Formula & System & Theory & Remark & Activation barrier (from the adsorbed state) [eV] & Transition-state energy (relative to the separated reactants) [eV] \\
\hline
Si(110) covered by a monolayer of hydrogen (one atom bound to each uppermost Si) & reaction Si-H* + GeCl4 → Si-Cl* + GeHCl3, 1.25 nm² supercell & rev-vdW-DF2//r2SCAN+rVV10 & r2SCAN+rVV10 missed its lab check on barriers & 1.61 & 1.30 \\
a-HfO$_{2}$ at 6.7 OH nm⁻² with surface-bound O-Ru(C$_{6}$H$_{6}$)(chd·H)* from the Ru(C$_{6}$H$_{6}$)(chd) + O-H* step that moves H onto chd & reaction Ru(C6H6)(chd·H)* + H2 → RuH(C6H6)* + chd·H2, 1.19 nm² supercell & rev-vdW-DF2//r2SCAN+rVV10 & not checked against measurements; a lower path may exist; one patch of a glass that a learned potential made; other bonds change too & 0.82 & 0.69 \\